formula, symmetry, case, functional, unit-cell parameter a [angstrom], lattice parameter b [angstrom], c lattice constant [angstrom], average distance from the dopant site to its 4 nearest neighbors [angstrom], atomic volume change ΔΩ/Ω_0 [%]
ordered Ga0.5Al0.5As, C2, "Zn substitutional on Ga (Zn_Ga) (site 1 of 2), 11.1% Zn-doped", DFT-PBE, 12.83, 5.751, 8.132, 2.470, -0.269